First-principles data

compound	space group	case	functional	mean U_LR (r2SCAN) [eV]	average metal–ligand intersite Hubbard V from linear response (r2SCAN) [eV]
Cu9Ta10F60	I4/m	element: Cu	r2SCAN+U+V	7.09	0.90